Calculated properties

crystal & system & functional & remark & result \\
\hline
perovskite SrZrO3 with 2 interstitial H and 1 Sr vacancy in 8 formula units & lowest arrangement found, stress-free, space group Pm, pseudocubic axes a ≤ b ≤ c & r2SCAN+rVV10 & not checked against measurements; includes local shifts around the defects & mean polar displacement of Zr along a 0.055 Å; mean polar displacement of Zr along b 0.000 Å; mean polar displacement of Zr along c 0.014 Å \\
8-formula-unit perovskite BaZrO$_3$ cell containing 1 N and 1 F in place of O atoms & lowest arrangement found, stress-free, space group Pmm2, pseudocubic axes a ≤ b ≤ c & r2SCAN+rVV10 & not checked against measurements; its symmetry isn't settled; includes local shifts around the defects & mean polar displacement of Zr along a 0.002 Å; mean polar displacement of Zr along b 0.000 Å; mean polar displacement of Zr along c 0.000 Å; ionic polarization from formal charges 0.4 μC/cm² \\
Nd-substituted SrZrO$_3$ perovskite (2 Nd replacing Sr, 1 Sr vacancy, 8-f.u. cell) & lowest arrangement found, stress-free, space group Pm, pseudocubic axes a ≤ b ≤ c & r2SCAN+rVV10 & not checked against measurements; includes local shifts around the defects & mean polar displacement of Zr along a 0.028 Å; mean polar displacement of Zr along b 0.000 Å; mean polar displacement of Zr along c 0.033 Å; ionic polarization from formal charges 9.9 μC/cm² \\
perovskite SrZrO3 with 1 Bi for Sr and 1 Na for Sr in 8 formula units & lowest arrangement found, stress-free, space group Pm, pseudocubic axes a ≤ b ≤ c & LDA & not checked against measurements; functionals give different space groups; includes local shifts around the defects & mean polar displacement of Zr along a 0.007 Å; mean polar displacement of Zr along b 0.000 Å; mean polar displacement of Zr along c 0.020 Å \\
vacancy-containing BaZrO$_3$ perovskite (1 Ba-site and 1 O-site vacancy in 8 formula units) & lowest arrangement found, stress-free, space group Amm2, pseudocubic axes a ≤ b ≤ c & LDA & not checked against measurements; includes local shifts around the defects & mean polar displacement of Zr along a 0.027 Å; mean polar displacement of Zr along b 0.027 Å; mean polar displacement of Zr along c 0.000 Å; ionic polarization from formal charges 6.3 μC/cm² \\
Er-substituted BaZrO$_3$ perovskite (2 Er replacing Zr, 1 O vacancy, 8-f.u. cell) & lowest arrangement found, stress-free, space group Pmm2, pseudocubic axes a ≤ b ≤ c & r2SCAN+rVV10 & not checked against measurements; includes local shifts around the defects & mean polar displacement of Zr along a 0.000 Å; mean polar displacement of Zr along b 0.021 Å; mean polar displacement of Zr along c 0.000 Å \\